| compound | space group | system | functional | remark | result |
|---|---|---|---|---|---|
| Mg4Mo6O15 (magnesium molybdenum oxide) | Fmm2, #42 | - | r2SCAN, at 0 K, by one route | - | P_s 32.2 μC cm⁻² |
| intermetallic Fe2VAl | R3m, #160 | neutral Vac(Fe), iron-rich environment | r²SCAN | - | energy of formation 1.50 eV |
| alpha-SrTa2O6 | - | - | r²SCAN | - | electronic dielectric constant 4.47; min. optical phonon freq. (Γ point) 44 1/cm; maximum phonon frequency ω_max at Γ (with NAC) 910 1/cm |
| Sc6Ta2C7 (scandium tantalum carbide) | Fm-3m, #225 | He(i) | r²SCAN | in a cell of 15 atoms | binding energy (BE) of one additional He atom -0.99 eV; relaxation volume of one He interstitial 2.7 Å³ |
| Ba3AlO5 (barium aluminum oxide) | I4/mcm, #140 | - | r²SCAN | - | ρ_calc 5.66 g/cm³; energy above the convex hull of competing phases 55 meV per atom; crystal binding energy relative to isolated atoms 5.50 eV per atom; DOS at the Fermi level 0.51 per eV per atom |
| NaSr3CdAsS3 | R3m, #160 | (0001) surface plane | r²SCAN | - | surface energy per unit area 0.32 J/m^2 |
| NbSeS2 | P-1, #2 | - | r2SCAN+rVV10 | - | mean atomic volume 20.1 Å3/atom |
| Ca4LaV3O13 (calcium lanthanum vanadium oxide) | P-3, #147 | - | r2SCAN+U | - | ρ_calc 3.72 g/cm³ |
| Cu2Al2Te3S | C2, #5 | - | r2SCAN+rVV10 | - | shear modulus G 29 GPa; E-modulus 77 GPa |
| Hf3Mo2Si3 (hafnium molybdenum silicide) | P63/mcm, #193 | - | r²SCAN | - | mean atomic volume 16.5 Å3/atom |
| Ti8CdB14Sb | Pmn21, #31 | - | r²SCAN | - | E_f -1.00 eV per atom |
| Cs2C14As3 | P-1, #2 | - | r2SCAN+rVV10 | the magnetic order is undecided | net spin moment 0.02 Bohr magnetons per atom |